Calculated properties

crystal; system; functional; remark; mean optical permittivity
P42/nmc-phase ZrO2 whose cation sites are 3.12% Y and whose anion sites are 1.56% Cl; stress-free, one quasi-random Zr31YO63Cl cell; r2SCAN; "not checked against measurements; the tetragonal cell is distorted, and is tetragonal only on average; the cell is held, and may deform if free"; 4.97
P21/c ZrO2 with 3.12% of the cations replaced by Si and 3.12% by Ti; stress-free, one quasi-random Zr30SiTiO64 cell; PBEsol; not checked against measurements; 5.29
tetragonal (P42/nmc) ZrO2:Ca with Ca at a cation-site fraction of 6.25% and compensating V_O at an O-site fraction of 3.12%; clamped to the polar phase's (001) plane at +2% biaxial strain, in its own lowest orientation, one quasi-random Zr30Ca2O62 cell; r2SCAN+rVV10; "not checked against measurements; the tetragonal cell is distorted, and is tetragonal only on average"; 4.93
t-phase (P42/nmc) HfO2 with Mg dopants on 3.12% of cation sites and both compensating (1.56%) and uncompensated (3.12%) vacancies on the O sublattice; stress-free, one quasi-random Hf31MgO61 cell; LDA; "not checked against measurements; the tetragonal cell is distorted, and is tetragonal only on average; the cell is held, and may deform if free; the atoms moved further after the cell was relaxed, which leaves some stress"; 5.56
P42/nmc-phase ZrO2 whose cation sites are 6.25% V and whose anion sites are 3.12% N; stress-free, one quasi-random Zr30V2O62N2 cell; HSE06; not checked against measurements; 4.88
monoclinic (P21/c) HfO2 with Sr on 6.25% of the cation sites and Mo on 6.25% of the cation sites; stress-free, one quasi-random Hf28Sr2Mo2O64 cell; PBEsol; not checked against measurements; 5.23
S-substituted tetragonal Hf0.5Zr0.5O2 (P42/nmc) with S on 1.56% of the anion sites; stress-free, one quasi-random Hf16Zr16O63S cell; LDA; not checked against measurements; 5.45
Ba/Nb co-doped tetragonal HfO2 (P42/nmc) with 6.25% Ba and 12.5% Nb on the cation sites; stress-free, one quasi-random Hf26Nb4Ba2O64 cell; PBEsol; "not checked against measurements; the tetragonal cell is distorted, and is tetragonal only on average; the cell is held, and may deform if free"; 5.22
S-substituted tetragonal HfO2 (P42/nmc) with S on 3.12% of the anion sites; stress-free, Hf32O62S2 cell; LDA; "not checked against measurements; the tetragonal cell is distorted, and is tetragonal only on average"; 5.37
tetragonal (P42/nmc) ZrO2 with Ge on 6.25% of the cation sites and Ce on 6.25% of the cation sites; stress-free, one quasi-random Zr28Ge2Ce2O64 cell; LDA; not checked against measurements; 5.68
polar orthorhombic (Pca21) ZrO2 with Mg on 6.25% of the cation sites and Mo on 6.25% of the cation sites; stress-free, one quasi-random Zr28Mg2Mo2O64 cell; LDA; not checked against measurements; 5.69
P42/nmc-phase HfO2 whose cation sites are 6.25% La and whose anion sites are 3.12% H; stress-free, one quasi-random Hf30La2O62H2 cell; HSE06; "not checked against measurements; the tetragonal cell is distorted, and is tetragonal only on average"; 4.46
Se-substituted polar orthorhombic ZrO2 (Pca2_1) with Se on 3.12% of the anion sites; stress-free, Zr32O62Se2 cell; r2SCAN+rVV10; not checked against measurements; 5.39
(Al,Y):HfO2, tetragonal P42/nmc, 3.12% Al plus 3.12% Y cation-site substitution with compensating vacancies on 1.56% of O sites; stress-free, one quasi-random Hf30AlYO63 cell; PBEsol; "not checked against measurements; the tetragonal cell is distorted, and is tetragonal only on average"; 5.02
P42/nmc-phase Hf0.5Zr0.5O2 whose cation sites are 6.25% Al and whose anion sites are 3.12% F; stress-free, one quasi-random Hf15Zr15Al2O62F2 cell; PBEsol; not checked against measurements; 5.17
polar orthorhombic (Pca21) ZrO2 with Mg on 6.25% of the cation sites and W on 6.25% of the cation sites; stress-free, one quasi-random Zr28Mg2W2O64 cell; r2SCAN; not checked against measurements; 5.05